DFT results

Within r²SCAN+rVV10, Sr₅Ti₄O₁₃ Ruddlesden–Popper phase, 2 Al_Ti + 1 V_O per 2 f.u. (lowest arrangement found, stress-free, space group C2) (remark: not checked against measurements) is found to have a mean bond length of Sr of 2.691 Å, a shortest bond of Sr of 2.397 Å, an effective coordination number of Sr of 10.1, a largest displacement of Sr from its ideal site of 0.08 Å, a mean bond length of Ti of 1.951 Å and a shortest bond of Ti of 1.897 Å.